First-principles data

## RbAu2Br3 (Cmcm)
PET-OMAD-S (machine-learned potential) results
lowest optical phonon frequency at Γ (imaginary shown as negative): -45.80 1/cm